DFT results

[r²SCAN+rVV10] Bi2Ca5Sb2 in Cmce, #64: formation energy = -1.09 eV/atom